When the reaction Si3H8* → SiH3SiHSiH3* + H* on Si-terminated IrSi(011) (axes b < a < c) precovered with 5.1 F per nm² (surface cell area 1.57 nm²) is calculated with harmonic transition-state theory on rev-vdW-DF2 (remark: this method missed its lab check on clean surfaces' barriers; an adsorbed state may be short-lived; it may split as it lands; the saddle is mainly another motion than the bond's breaking), the log10 of the rate constant of the forward reaction in s⁻¹ at 200 °C is 11.9, the log10 of the rate constant of the forward reaction in s⁻¹ at 300 °C is 12.0 and the log10 of the rate constant of the forward reaction in s⁻¹ at 400 °C is 12.1.
We ran PBEsol on r2SCAN geometries on interstitial Mn in Pd2Si (space group P-62m) (remark: not checked against measurements) and found that its dissolution energy of Mn, referenced to bulk Mn is 1.08 eV.
When Cu transport along the coincidence interface of Ru(0001) with TiN(111), N-terminated (periodic interface cell with 16:13 surface cells, 13.9° between the lattices, TiN strain 0.3% × 0.3%) is calculated with r²SCAN (remark: this method missed its lab check; an idealized interface; not relaxed in its magnetic state), the Cu–V pair migration energy along [2-1-10] (Ru sites) is 2.23 eV and the Cu–V pair migration energy along [01-10] (Ru sites) is 2.23 eV.
We ran HSE on N on the O site next to N on the O site in α-quartz GeO2 (space group P3121) (energetically preferred configuration in each charge state) (remark: the supercell may bias an open shell's anisotropy; not checked against measurements) and found that its Fermi level above EV at which the stable charge state changes between +1 and 0, for a hydrostatic volume change of -1.5% is 3.137 eV, its Fermi level above EV at which the stable charge state changes between +1 and 0, for a hydrostatic volume change of +1.5% is 3.113 eV, its Fermi level above EV at which the stable charge state changes between +1 and 0, with -2% biaxial strain in the (001) plane is 3.147 eV, its Fermi level above EV at which the stable charge state changes between +1 and 0, with +2% biaxial strain in the (001) plane is 3.083 eV, its (+1/0) charge transition level above the VBM at -1% strain under uniaxial stress along [100], most favorable defect orientation is 3.130 eV and its (+1/0) charge transition level above the VBM at +1% strain under uniaxial stress along [100], most favorable defect orientation is 3.108 eV.
When a short-circuited TiN(111)/AlN(0001)/TiN(111) capacitor with a wurtzite film and Ti-terminated electrodes (8 cation planes thick, rock-salt TiN strained to fit the film, abrupt single-domain model, with 2/3 N added for each outermost cation at its top interface, polarized toward the top interface) is calculated with r2SCAN+rVV10 (remark: not checked against measurements), the zero-field surface-normal polarization of the local structure at mid-thickness (layered hexagonal P6₃/mmc phase taken as P = 0) is 137.4 μC/cm², the electric flux density at the center of the film is 139.4 μC/cm², the εzz at the film center (relative to bulk at the same in-plane lattice) is 0.2 % and the mean bulk cation–anion polar displacement along the out-of-plane direction is 0.59 Å.
When an O atom (neighbours Zn at 2.02 Å (which has 5 O), In at 2.14 Å (6 O), In at 2.24 Å (5 O), In at 2.29 Å (5 O)) in amorphous indium-zinc oxide (5:1 In:Zn) (sample 4, generated by quenching, no defect introduced, smeared by 1 eV, energy axis anchored to the peak position measured for ZnO) is calculated with r2SCAN with half a core hole (remark: not checked against measurements; a learned potential made the glass), the O K-edge XAS peak cross-section (1st of 3 peaks) is 1.32 Mb, the peak absorption cross section at the oxygen K edge (2nd peak out of 3) is 0.77 Mb and the σ_peak (O K-edge XAS, peak 3 of 3) is 0.54 Mb.
When one Nb atom filling a single Al vacancy in the top atomic layer of the Al-terminated (100) facet of NiAl is calculated with RPBE on rescaled rev-vdW-DF2 geometries (remark: the same calculation in rev-vdW-DF2 missed its lab check on pure metals; the clean slab may be magnetic), the substitutional energy of Nb at the Al site (μ_Nb and μ_Al from the pure solids) is 1.16 eV.
When the vapor-phase exchange reaction of Si(CH3)3(N(CH3)2) with SiCl(CH3)3 producing SiCl(CH3)2(N(CH3)2) and Si(CH3)4 is calculated with PW6B95-D3(BJ)//ωB97X-D3(BJ) (remark: not checked against measurements), the enthalpy of the singlet transition state for step 2 of 2 relative to the separated reactants at 298 K is 197.7 kJ mol⁻¹.
We ran r2SCAN-D4/SMD//B3LYP-D4 on the oxidation by aqueous ClO⁻ of the Si-Si bond at a (100)-like SiH2-Si edge site of the H-terminated Si10 cage model of silicon (extra explicit H2O: 3, etchant: 1 mol/L, reaction type: multistep oxidation) (remark: this method missed its lab check; only the oxidant's O transfer was searched, and its Cl transfer may be much faster) and found that its ΔG‡(25 °C, largest rise from reactants or any earlier minimum) is 43.0 kJ mol⁻¹ and its log₁₀(k_TST/s⁻¹) per bond (25 °C, [etchant] = 1 M) is 5.3.
When cleavage through a sheet of Cu on Mo sites in the (100) plane of Mo (space group Im-3m) (2.52 Cu per nm² or 1 per 4 primitive cells of the plane, neutral cell, cut between atomic planes 1.58 Å apart) is calculated with r²SCAN (remark: r2SCAN probably overstates the clean faces' magnetism), the traction at a rigid opening displacement of 0.25 Å is 26.9 GPa, the traction at a rigid opening displacement of 0.45 Å is 36.5 GPa, the traction at a rigid opening displacement of 0.65 Å is 39.0 GPa, the traction at a rigid opening displacement of 0.9 Å is 36.2 GPa, the traction at a rigid opening displacement of 1.4 Å is 25.4 GPa and the traction at a rigid opening displacement of 2.2 Å is 11.1 GPa.
When a Ga atom (in C2H6GaO; bonded to O and C, and to 2 O of the surface) of the adsorbed product of the step O-GaEt2* + H2O → O-GaEt(OH)* + C2H6 (earlier: GaEt3 binds at O-H and loses Et as C2H6) on amorphous InGaZnO4 surface with OH at an areal density of 6.9 nm⁻² (adsorbate coverage of 0.86 per nm²) is calculated with HSE06 ΔSCF on r2SCAN+rVV10 geometries (remark: its lab check passed, but had no case like this; one small patch, and a learned potential made the glass; the surface is metastable, as it has a lower form; the product may have lower forms), the binding energy offset of the gallium 2p3/2 photoemission peak from the substrate's own peak is 0.26 eV.
We ran r2SCAN ΔSCF on an O atom (neighbours Zn at 1.96 Å (which has 4 O), Zn at 2.01 Å (4 O), Zn at 2.03 Å (4 O), In at 2.14 Å (5 O)) in amorphous indium-zinc oxide (1:3 In:Zn) (sample 7, generated by quenching, no defect introduced) (remark: not checked against measurements; a learned potential made the glass) and found that its O 1s BE shift vs. mean O BE of the defect-free film is 0.51 eV.
We ran RPBE on r2SCAN geometries on Cd migration by the interstitial mechanism in Nb4N3 (space group I4/mmm) (remark: not checked against measurements) and found that its Em in the (001) plane is 2.83 eV, its upper-bound activation energy for migration in three dimensions is 3.75 eV and its formation energy of the highest transition state for Cd migration, referenced to bulk Cd is 9.84 eV.
When Rh2Si (space group Pnma) (Co2Si-type phase, cell edges b < a < c, stretched along [100] with zero transverse and shear stresses) is calculated with r²SCAN, the volumetric strain at a tensile strain of 1% is 0.3 %, the volumetric strain at a tensile strain of 2.5% is 0.7 %, the volumetric strain at a tensile strain of 5% is 1.4 %, the volumetric strain at a tensile strain of 7.5% is 2.0 %, the volumetric strain at a tensile strain of 10% is 2.6 % and the volumetric strain at a tensile strain of 12.5% is 3.3 %.
When interstitial Co next to a substitutional Ga impurity in diamond cubic Si (charge state 0, S = 1, approximately C_3v symmetry) is calculated with DD-PBE0 on HSE06 geometries, the net unpaired spin on all cobalt atoms combined is 1.59 electrons, the net unpaired spin on all gallium atoms combined is 0.07 electrons and the net unpaired spin on all silicon atoms combined is 0.33 electrons.
We ran r2SCAN+rVV10 on Cu single adatom on graphene, 1.5% biaxial stretch and found that its shortest adatom–C bond length at the global-minimum site is 2.13 Å, its adatom height at the lowest-energy site, relative to the outermost atom of the clean surface is 2.07 Å, its Bader charge at the most stable site is 0.15 e and its magnitude of the adatom's Hirshfeld magnetic moment (spin only) at the lowest-energy site is 0.74 μB.
We ran DFT-LDA on a bilayer of MoSSe (Se-Mo-S from the bottom) on MoSSe (S-Mo-Se from the bottom) sliding from AbA BcB to AbA CaC stacking (out-of-plane pressure of 1 GPa, stacking labeled bottom to top, anions in uppercase) (remark: not checked against measurements) and found that its C11 component of the monolayer's 2D stiffness tensor is 135.2 N/m and its C12 component of the monolayer's 2D stiffness tensor is 29.4 N/m.
When the bimolecular gas-phase exchange SnH3Cl + BH3 → SnH4 + BH2Cl is calculated with PBE0-D3(BJ)//ωB97X-D3(BJ) (remark: not checked against measurements), the enthalpy of reaction at 298 K is -19.1 kJ mol⁻¹.
When an In atom (bonded to 5 O; to 6 O without the defect; 2.38 Å from the defect) at an O vacancy (charge +2; the missing O was bonded to 2 In and 2 Zn; nearest metals Zn at 2.1 Å, In at 2.4 Å, Zn at 2.5 Å, In at 2.7 Å and In at 3.2 Å) in amorphous In-Zn oxide (In:Zn = 2:1) is calculated with LAK on r2SCAN geometries (remark: such values missed their lab check, which had only other elements; a learned potential made the glass), the QCC C_Q for In-115 is -288 MHz.
We ran r²SCAN on the arsenic vacancy with an added hydrogen atom near the interface of Al2O3 deposited on cation-terminated In0.5Ga0.5As(001) (4.9 Å into In0.5Ga0.5As from interface 1 (cation-terminated top (001) face of In0.5Ga0.5As, in contact with Al2O3)) (remark: one site in one model; includes a wider rearrangement of the stack; not checked against measurements) and found that its EB for H relative to H_i 7.3 Å into In0.5Ga0.5As (EF at In0.5Ga0.5As VBM, EB > 0 bound) is 0.93 eV, its ΔEb (positive if bound) with respect to H_i 7.3 Å deep in the In0.5Ga0.5As, EF at midgap(In0.5Ga0.5As) is 1.08 eV and its Eb (positive = bound) vs. H_i at 7.3 Å depth in In0.5Ga0.5As, EF = E_CBM of In0.5Ga0.5As is 1.27 eV.
When the reaction SiH3CH3* → CH3* + SiH3* on Si-terminated tetragonal MoSi2(112) precovered with 6.5 CH3 per nm² (1.24 nm² cell) is calculated with RPBE//rev-vdW-DF2 (remark: the surface itself rearranges; the layer rearranges into a lower form than its reference; the layer has a lower arrangement that the search missed; the barrier may be far too high, as the path may not begin at the reactant's lowest pose; counts from the reactant's rearranged layer; the top may be too high, as its layer is in a higher form than the reactant's; may include a further rebuilding of the surface; the reactant is unbound in this method, so this means little), the intrinsic activation energy of the surface step, from the adsorbed reactant is 3.99 eV.
When the cleavage of cyclo[C(CH)CHCHCHCH]* to cyclo[C(C)CHCHCHCH]* + H* on HfSi(210), Si termination, with axis lengths b < c < a is calculated with rev-vdW-DF2 (remark: this method missed its lab check), the intrinsic activation energy of the surface step, from the adsorbed reactant is 0.80 eV.
When H* on Al-terminated Al3Ta(110) with F preadsorbed at a coverage of 17.2 nm⁻² (surface cell area 1.4 nm²) is calculated with rev-vdW-DF2 (remark: the surface itself rearranges; the layer rearranges into a lower form than its reference; the layer has a lower arrangement that the search missed; may include a further rebuilding of the surface; the layer is metastable), the nearest surface Al distance from adsorbate H is 1.76 Å and the nearest surface Ta distance from adsorbate H is 1.82 Å.
We ran r2SCAN on HSE06 geometries on Mg on the Al site next to Hf on the Al site in corundum (Al2O3) (charge state -1, total spin 1/2, approximate point group C3) and found that its net unpaired spin on all aluminum atoms combined is 0.04 electrons, its net unpaired spin on all hafnium atoms combined is 0.61 electrons, its net unpaired spin on all magnesium atoms combined is 0.01 electrons and its net unpaired spin on all oxygen atoms combined is 0.34 electrons.
We ran r2SCAN with half a core hole on an O atom (of a hydroxyl; neighbours Zn at 1.98 Å (which has 4 O), Zn at 2.00 Å (4 O), Zn at 2.13 Å (4 O); H at 0.968 Å; 0.97 Å from the defect) at interstitial H (charge +1; as a hydroxyl; nearest metals Zn at 2.5 Å, Zn at 2.5 Å, Zn at 2.6 Å, Zn at 2.7 Å and Zn at 2.8 Å) in amorphous indium-zinc oxide (1:5 In:Zn) (1 eV broadening, energies calibrated against the measured ZnO peak) (remark: not checked against measurements; a learned potential made the glass; includes a lasting rearrangement of the glass) and found that its O K-edge XAS peak cross-section (1st of 3 peaks) is 1.18 Mb, its peak absorption cross section at the oxygen K edge (2nd peak out of 3) is 1.27 Mb and its σ_peak (O K-edge XAS, peak 3 of 3) is 0.65 Mb.
When an O atom (neighbours Zn at 1.94 Å (which has 4 O), Zn at 2.05 Å (5 O), In at 2.18 Å (5 O), In at 2.24 Å (6 O)) in amorphous indium-zinc oxide (1:2 In:Zn) (sample 5, generated by quenching, no defect introduced, smeared by 1 eV, energy axis anchored to the peak position measured for ZnO) is calculated with LAK with a full core hole on r2SCAN geometries (remark: not checked against measurements; a learned potential made the glass), the O K-edge XAS peak cross-section (1st of 3 peaks) is 1.02 Mb, the peak absorption cross section at the oxygen K edge (2nd peak out of 3) is 0.90 Mb and the σ_peak (O K-edge XAS, peak 3 of 3) is 0.33 Mb.
When the reaction SiF(SiH3)3 + NH2OH → SiF(ONH2)(SiH3)2 + SiH4 in aqueous solution (1 M undissociated species in pure water, implicit solvent only) is calculated with DLPNO-CCSD(T)/CBS//B3LYP-D4 plus ωB97M-V/SMD solvation (remark: checked against only a few measurements), the free-energy change ΔG from reactants to products at 25 °C is -87.9 kJ mol⁻¹.
When the reaction Cu(cyclo[CCHCHCHCH])* → Cu* + cyclo[CCHCHCHCH]* on Al/Cu-terminated θ-CuAl2(101) is calculated with harmonic transition-state theory on rev-vdW-DF2 (remark: this method missed its lab check on barriers), the log10 of the rate constant of the forward reaction in s⁻¹ at 200 °C is 6.8, the log10 of the rate constant of the forward reaction in s⁻¹ at 300 °C is 7.9, the log10 of the rate constant of the forward reaction in s⁻¹ at 400 °C is 8.6 and the lg(k_rev/s⁻¹) at 300 °C, site-normalised, unit coverages is 6.8.
When the reaction of Si(OH)2F–OSiH3 (model compound for SiO2) with H3PO4 and the H3O⁺ ion that cleaves the Si–O linkage in water (with 3 extra waters treated explicitly, 1 mol L⁻¹ preassembled etchant, via an associative path other than the lowest path identified) is calculated with r2SCAN-D4/SMD//B3LYP-D4 (remark: this method missed its lab check), the ΔG‡(25 °C, largest rise from reactants or any earlier minimum) is 66.9 kJ mol⁻¹.
We ran TASK on N-on-O substitutional defect near the amorphous Al2O3/amorphous InGaZnO4 heterointerface (2.7 Å from interface 2 in a-InGaZnO4, coordinated by 1 Ga, 2 In and 1 Zn) (remark: one site in one model; the defect moves or rebonds away from this site; includes a wider rearrangement of the stack; not converged with the cell's size; an unsure charge correction; the same calculation in HSE06 missed its lab check) and found that its Et − Ev (+4/-1), a-InGaZnO4 is 1.06 eV.
When an antiparallel bilayer of GaSe-type InS on SnSe2 in AbC CbbC stacking (registry given bottom first, anions in caps, strained to a shared lattice constant a) is calculated with rev-vdW-DF2 (remark: not checked against measurements), the potential step (top vacuum minus bottom vacuum) is 27.8 mV.
We ran r²SCAN on a Ga atom (bonded to 4 O; 2.99 Å from the defect) at interstitial H (charge -1; as H on metal; nearest metals Ga at 1.6 Å, Ga at 1.8 Å, Ga at 2.8 Å, Ga at 2.9 Å and Ga at 3.0 Å) in glassy Ga2O3 (remark: not checked against measurements; a learned potential made the glass; usually not the lowest form at this charge; without the cell's charged background, about 0.2 eV higher per unit of positive charge; with the core hole its sign may differ) and found that its Ga 1s XPS binding energy shift (initial-state approximation) referenced to the mean of all Ga sites in the defect-free film is 0.34 eV and its initial-state Ga 1s core-level shift (CLS) from the same atom's binding energy in the pristine structure is 0.13 eV.